Task: estimate the DFT (LDA) result for Rb2MgCl2Br2 (I4/mmm, tetragonal).
Answer: harmonic mean of the directional hole effective masses 1.614 mₑ, Voigt–Reuss–Hill shear modulus 9.85 GPa, Hill-averaged Young's modulus 26.36 GPa, C11 55.12 GPa and C12 16.79 GPa

Q: What does DFT-PBEsol give for Hf3In (P63/mmc) (remark: doubtful: two programs disagree under PBEsol)?
A: The k at 589 nm is 2.722.

Q: What does DFT-PBEsol give for BaScRhO6 (P-31c, trigonal) (-1% biaxial strain parallel to (0001))?
A: The N(E) within ~0.4 eV of EF is 0.740 states/eV per atom, the spin polarization around the Fermi energy is 6.49 % and the highest spin magnetic moment among all atomic sites is 0.259 μB.

Q: What does HSEsol give for Al5PtNi2 (I4/mmm, tetragonal)?
A: The calculated bandgap is 0.00 eV.

Task: estimate the PBEsol+DMFT result for ZrNb3O6 (R-3, rhombohedral).
Answer: maximum dynamically screened moment of a d shell in the paramagnetic state 0.000 μB and largest unscreened (instantaneous) d-shell local moment 1.516 μB

Task: estimate the DFT-r2SCAN result for ScAl3BN5 (Cm, monoclinic).
Answer: ΔHf -1.40 eV/atom

Measurements on GaSb0.25As0.75 (alloy, F-43m) find a band gap of 1.08 eV (film, 300 K, photoemission).
Q: What does DFT-HSE06 give for ordered GaSb0.25As0.75 (Cm, monoclinic) (uniaxial strain ∥ [001]: +3%)?
A: The calculated Eg^dir is 0.289 eV, the total energy per atom referenced to zero strain is 7.757 meV/atom and the uniaxial stress (+ tensile, − compressive) is 3.487 GPa.

Q: What does DFT-HSE06 give for Al9Y3N2 (P-3m1)?
A: The lowest ω_opt(Γ) (< 0 if imaginary) is -236.8 cm^-1.